DFT results

zinc-blende AsGa, Te dopant on an As site complexed with a missing Ga atom, charge -1, spin 1/2, about Cs symmetry, nucleus: As with 3 Ga at 2.42 to 2.45 Å, 3.68 Å from the atom with the most spin, mean of 2 alike; r2SCAN on HSE06 geometries (remark: sensitive to the k-mesh); CQ(⁷⁵As) -55.1 MHz; net unpaired spin inside the atomic Voronoi polyhedron 0.050 electrons